First-principles data

PBEsol predicts that Si: silicon with 1 B, 1 P and 1 H added, and 1 Si removed, in charge state +1, structure c67777 has an energy relative to the starting structure of -0.24 eV.